When rhombohedral Ti-Nb compound Ti<sub>2</sub>Nb<sub>3</sub> in R-3m, no. 166 is calculated with SevenNet-0 (machine-learned potential), the elastic modulus C<sub>44</sub> is 11.62 GPa, the VRH Poisson's ratio is 0.466, the v<sub>L</sub> (polycrystal) is 4.712 km s⁻¹, the transverse acoustic velocity v<sub>T</sub> in polycrystalline form is 1.182 km s⁻¹ and the Debye temperature from elastic constants is 153.8 K.
We ran r2SCAN on orthorhombic titanium silver boride Ti<sub>2</sub>AgB<sub>2</sub> in Cmmm, no. 65 and found that its average volume per atom is 11.9 Å³/atom.